Simulation summary

[LDA] Sc7GaN8 (C2/m), neutral H interstitial, 32-atom cell, from the pure elements (remark: doubtful: it includes the strain energy of another functional's geometry): formation energy E_f = 0.1 eV
[PET-OMat-S (machine-learned potential)] Sr₂Zn₃Al₄Si (P4̄m2, tetragonal), neutral v(Al) defect (site 1 of 3), 30-atom cell, from the pure elements: formation energy E_f = 1.3 eV
[HSE06] Pd9Au2Zn (P4/mmm), neutral Pd-on-Au antisite, 24-atom cell, from the pure elements (remark: doubtful: it includes the strain energy of another functional's geometry): formation energy E_f = 0.2 eV
[PBEsol] Rb₂CaThSe₄ (P2/m, monoclinic), neutral Thᵢ defect, 32-atom cell, from the pure elements: formation energy E_f = 2.9 eV
[PBEsol] Ni₃AuInBi (P3m1, trigonal), neutral v(Ni) defect (next to 3 Au, 3 Bi, 2 In and 6 Ni), 36-atom cell, from the pure elements: formation energy E_f = -0.7 eV
[mBEEF] Ge₄Si₁₁C (Cm, monoclinic), neutral C(Si) defect (site 11 of 11), 32-atom cell, from the pure elements (remark: doubtful: it includes the strain energy of another functional's geometry): formation energy E_f = 1.4 eV
[PBEsol] MgPb₃SnS₅ (Cm, monoclinic), neutral Pbᵢ defect, 30-atom cell, from the pure elements: formation energy E_f = 2.5 eV
[BLYP] NaBaHgSb (F4̄3m, cubic), neutral v(Hg) defect, 32-atom cell, from the pure elements: formation energy E_f = 0.7 eV